{"compound": "Cu2InGaS4", "space_group": "I-4", "method": "evGW0@r2SCAN", "calculated Eg^dir [eV]": 3.182}
{"compound": "Cd3ZnS3Se", "space_group": "P3m1", "method": "DFT-r2SCAN", "lowest zone-center optical phonon frequency (negative if imaginary) [1/cm]": 29.74}
{"compound": "CoBiS4", "space_group": "C2/m", "method": "vdW-DF2", "cell volume per atom [Å³/atom]": 23.1}
{"compound": "Zn3Al", "space_group": "I4/mmm", "method": "DFT-HSE06", "ΔHf [eV/atom]": 0.05}
{"compound": "Mg2CdZnSeS3", "space_group": "Cm", "method": "vdW-DF3-opt1", "cell volume per atom [Å³/atom]": 23.1}
{"compound": "LiLu2NbO6", "space_group": "R3", "method": "DFT-r2SCAN", "calculated Eg^dir [eV]": 4.225}
{"compound": "Hf2SnSSe5", "space_group": "P3m1", "system": "+1.6% uniaxial strain along [11-20]", "method": "rVV10", "strain energy Es [meV per atom]": 2.023, "uniaxial stress (tension positive) [GPa]": 1.553}
{"compound": "Ba2PbF6", "space_group": "Immm", "system": "+1.6% biaxial strain in the (010) plane", "method": "SevenNet-l3i5+D3(BJ) (machine-learned potential)", "remark": "without LO-TO splitting", "top zone-centre optical mode [1/cm]": 301}
{"compound": "CsCl-type RuSi", "space_group": "Pm-3m", "system": "+1.12% shear strain between [110] and [001]", "method": "PET-OMAD-S (machine-learned potential)", "strain energy Es [meV per atom]": 0.443, "σ_shear [GPa]": 1.031}
{"compound": "InGaAsP", "space_group": "P-4m2", "method": "PET-OMat-S (machine-learned potential)", "lowest zone-center optical phonon frequency (negative if imaginary) [1/cm]": 51.25}
{"compound": "Ir2Si", "space_group": "Fm-3m", "method": "DFT-r2SCAN", "ΔHf [eV/atom]": -0.53}
{"compound": "Sr6Cu2AuBi3", "space_group": "Immm", "method": "DFT (LDA)", "remark": "doubtful: it includes the strain energy of another functional's geometry", "ΔHf [eV/atom]": -0.58}